Calculated properties

When the dissociation of adsorbed Ir(CH2CHCHCH2) into adsorbed Ir(CH2CHCHCH) and H on Ir(100) is calculated with rev-vdW-DF2, the C-H bond length in the transition state (breaking bond) is 1.49 Å, the ν‡ (magnitude of the imaginary frequency, fixed slab) is 756 cm-1, the q_Bader(ads) at the TS is -0.18 e and the ZPVE correction to the forward barrier height is -0.16 eV.